First-principles data

Calculations on Cr$_{3}$Fe$_{3}$N$_{2}$ (P312, No. 149) (2 + 2 superlattice) with DFT (PBEsol) yield a theoretical electronic band gap of 0.00 eV.
With r2SCAN+rVV10, we obtain for ZrWSe$_{4}$ (Cm, No. 8) an electronic density of states near the Fermi level (within about 0.4 eV) of 0.469 states/eV per atom.
Calculations on ZrScCu$_{2}$Si$_{2}$ (P2$_{1}$/m, No. 11) (1 + 1 superlattice) with TM yield a theoretical electronic band gap of 0.00 eV.
Calculations on ordered Hf$_{1.5}$Ti$_{1.5}$Au (Pmmm, No. 47) (1 + 1 superlattice) with WC (remark: doubtful: it includes the strain energy of another functional's geometry) yield an E$_{f}$ of -0.26 eV/atom.
Calculations on AsTe (Fm$\bar{3}$m, No. 225) with DFT (r2SCAN) yield an electronic density of states near the Fermi level (within about 0.4 eV) of 0.476 states/eV per atom.
Calculations on wurtzite GaN (P63mc) with hybrid DFT (HSE06) yield a theoretical electronic band gap of 3.27 eV. Experiment gives it a band gap of 3.44 eV (wurtzite, 300 K).
With DFT (PBEsol), we obtain for Be$_{4}$CoAl (F$\bar{4}$3m, No. 216) (remark: doubtful) a direction-averaged optical dielectric constant of 26.52 and a n$_{avg}$ (long-wavelength limit, mean over directions) of 5.150.
With DFT (PBEsol), we obtain for Sc$_{4}$SnGeS$_{2}$ (P2/c, No. 13) (2 + 2 superlattice) a mass density of 4.672 g cm⁻³, an average nearest-neighbor distance of 2.593 angstrom, an a-axis length of 7.135 angstrom, a cell length b of 7.494 angstrom, a c lattice constant of 6.097 angstrom and an angle between the a and c axes of the conventional cell of 108.4 °.
Calculations on MgHf2C (R-3m) with optB86b-vdW (remark: doubtful: it includes the strain energy of another functional's geometry) yield an E$_{f}$ of -0.54 eV/atom.
Calculations on LaZnSi (I4$_{1}$md, No. 109) with WC yield an electronic density of states near the Fermi level (within about 0.4 eV) of 0.651 states/eV per atom.
Calculations on MnMoCo$_{2}$Ni$_{4}$ (P4/mmm, No. 123) (1 + 1 superlattice) with DFT (PBEsol) yield a mass density of 9.485 g cm⁻³, an average nearest-neighbor distance of 2.469 angstrom, an a-axis length of 3.492 angstrom, a c lattice constant of 7.230 angstrom, an average distance from Mn to its 12 nearest neighbors of 2.491 angstrom and an average distance from Mo to its 12 nearest neighbors of 2.505 angstrom.
Calculations on Sc4Cu2ZnAl (R-3m) with hybrid DFT (HSE06) yield a theoretical electronic band gap of 0.00 eV.
Calculations on Zn$_{2}$VSe$_{4}$ (I$\bar{4}$, No. 82) with DFT (r2SCAN) yield a theoretical electronic band gap of 0.00 eV.
Calculations on ZnCdTaN3 (Cm, no. 8) (superlattice with 2/2 periodicity) with DFT (PBEsol) yield a hole effective mass m$_{h}$* harmonically averaged over directions of 1.296 mₑ.
With DFT (PBEsol), we obtain for BaSrCu$_{2}$Si$_{4}$ (Amm2, No. 38) (1 + 1 superlattice) a cell volume per atom of 19.5 Å3/atom.
Calculations on LaSc$_{3}$P$_{4}$ (Cmmm, No. 65) with hybrid DFT (HSE06) (remark: doubtful: it includes the strain energy of another functional's geometry) yield an E$_{f}$ of -1.63 eV/atom.
With DFT (PBEsol), we obtain for Ta$_{2}$RhAuCo$_{2}$Cd$_{2}$ (P$\bar{4}$m2, No. 115) (1 + 1 superlattice) a mass density of 13.73 g cm⁻³, an average nearest-neighbor distance of 2.695 angstrom, an a-axis length of 4.094 angstrom, a c lattice constant of 7.249 angstrom, an average distance from Rh to its 12 nearest neighbors of 2.758 angstrom and an average distance from Au to its 12 nearest neighbors of 2.818 angstrom.
Calculations on MnIrPt$_{2}$ (P4/mmm, No. 123) with DFT (PBEsol) (remark: not the ground state) yield a cell volume per atom of 14.1 Å3/atom.
With DFT (r2SCAN), we obtain for Fe$_{3}$Pd$_{2}$Pt$_{2}$Ni (I4mm, No. 107) (1 + 1 superlattice) a theoretical electronic band gap of 0.00 eV.
With DFT (PBEsol), we obtain for Mn4FeCoGe2 (P-4m2, no. 115) (superlattice with 1/1 periodicity) (remark: doubtful) a cell volume per atom of 11.2 Å3/atom.
Calculations on Sn3Pb3SeSTe4 (Pm) (superlattice with 1/1 periodicity) with DFT (r2SCAN) (remark: doubtful) yield a hole effective mass m$_{h}$* harmonically averaged over directions of 0.106 mₑ.
With DFT (r2SCAN), we obtain for ordered Ta$_{0.5}$Nb$_{0.5}$Pd$_{3}$ (Pmm2, No. 25) (1 + 1 superlattice) an electronic density of states near the Fermi level (within about 0.4 eV) of 0.524 states/eV per atom.
With hybrid DFT (HSE06), we obtain for Zr6CN2 (P-31m) a cell volume per atom of 16.6 Å3/atom.
With DFT (r2SCAN), we obtain for Cs$_{2}$AuCuSe$_{2}$ (C2/m, No. 12) a cell volume per atom of 38.4 Å3/atom.